Within r2SCAN meta-GGA, Ta5W3 (P2/m, no. 10) (+4.5% [001]/[010] shear strain) is found to have a calculated energy band gap of 0.00 eV.
MnHI (P63/mmc) was studied in DFT (PBE), where its calculated energy band gap equals 0.00 eV.
Within HSE06 hybrid DFT, SnTiPbSrO6 (Pmmm, no. 47) is found to have a calculated energy band gap of 4.05 eV.
A sheet of Sn3S5Se was studied in HSE06@PBE, where its calculated energy band gap equals 1.90 eV.
Within DFT (PBE), Hf2Li6O7 (C2/c, no. 15) (-1.5% equibiaxial strain in (001)) is found to have a calculated energy band gap of 4.48 eV.
defect chalcopyrite CdAl2S4 (I-4) (+2% biaxial strain in the (110) plane, other dimensions held) was studied in HSE06@PBE, where its calculated energy band gap equals 3.82 eV. Experimentally, unstrained CdAl2S4 (tetragonal, I-4) has a band gap of 4.2 eV (approximate).
Within DFT (PBEsol), In2Cu2AgNi (P-6m2, no. 187) (P = 4.5 GPa) is found to have a calculated energy band gap of 0.00 eV.
Within DFT (PBEsol), ZnBeSe2 (P3m1, no. 156) is found to have a calculated energy band gap of 2.19 eV.